Compound; Symmetry; Case; Functional; Remark; Result
a-InZnO (In:Zn = 5:1); -; "O atom (bonded to 3 In and 1 Zn; 2.91 Å from the defect) at interstitial H (charge +1; as a hydroxyl; nearest metals Zn at 2.4 Å, In at 2.6 Å, Zn at 2.7 Å, In at 2.7 Å and In at 2.8 Å)"; LAK on r2SCAN geometries; "such values missed their lab check; a learned potential made the glass"; ¹⁷O quadrupole coupling C_Q (eQV_zz/h) 1.56 MHz
(0001) surface of fluorinated α-Al2O3, 15.3 F atoms/nm²; -; ligand transfer F* + Zn(C2H5)2 → C2H5* + ZnF(C2H5), which hands C2H5 to a top Al atom (originally bonded to 3 O and 3 F), 1.37 nm² cell; rev-vdW-DF2//r2SCAN+rVV10; not checked against measurements; "adsorption energy of the reactant in the initial state, negative when bound -0.34 eV; ΔEr from isolated reactants to desorbed products 1.86 eV; reaction energy before product desorption, relative to the separated reactants 0.99 eV; desorption energy of the product molecule 0.87 eV"
Br-substituted H:Si(100)-(2×1) (1.7 Br/nm² replacing H, originally one H per dimer atom); -; recoil ejection of SiBr from the surface, kick along the outward normal to the group SiBr as a whole, which has 3 Si-Si bonds to the surface and whose Si lies 2.08 Å below the highest atom, 1.18 nm² cell at 0 K; PBEsol on r2SCAN geometries; the same calculation in r2SCAN missed its lab check on differences between elements' cohesive energies; frozen-fragment dissociation energy for loss of neutral SiBr 6.42 eV
low quartz (SiO2); -; (V(Si)–P(Si)) defect complex, net spin 1 μB at charge -2 and 0 μB at charge -3, in a metastable form at charge -3; DD-r2SCAN; "one charge is never the lowest (negative U); an unsure charge correction; such values missed their lab check"; "reorganization energy in charge state -2, from the optimized geometry of charge state -3 1.69 eV; reorganization energy in charge state -3, from the optimized geometry of charge state -2 1.82 eV"
H diffusion along the [1-210] symmetric tilt boundary with a (10-13) boundary plane in hcp Ru; -; -; DFT-r2SCAN; this method missed its lab check; solute segregation energy from the preferred site in bulk ruthenium (negative for binding) -0.24 eV
Ge; -; point defect Ru(Ge), at the measured lattice, charge -1, spin 1/2, about C3v symmetry, nucleus: Ge with 4 Ge at 2.44 to 2.45 Å, 8.08 Å from the atom with the most spin, mean of 3 alike; DD-PBE0 on HSE06 geometries; sensitive to the k-mesh; local spin population from Voronoi analysis 0.008 electrons
CoSi2; Fm-3m; cleavage along a (111) plane doped with Al at Co sites, fluorite-type structure, 2.05 Al per nm² or 1 per 4 primitive cells of the plane, neutral cell, cut between atomic planes 1.53 Å apart, with Si outermost on both sides; RPBE on rescaled r2SCAN geometries; not checked against measurements; "change in relaxed work of separation per Al atom (bulk-to-surface segregation energy, negative if embrittling) -1.03 eV; relative change in relaxed work of separation with respect to the pure crystal -12.5 %; relaxed cleavage energy (sum over both faces) 2.30 J/m^2"
CdTe; -; point defect Re(Cd), net spin 4 μB at charge +1 and 5 μB at charge 0, in a metastable form at charge +1; DFT-r2SCAN; such barriers missed their lab check, and real ones can be far lower; "classical barrier to electron trapping by the defect in charge state +1, from configuration-coordinate curves 0.11 eV; ΔEb for e⁻ capture (Marcus), initial charge state +1 0.13 eV; nonradiative hole capture barrier in the Marcus approximation, charge state 0 before capture 0.07 eV"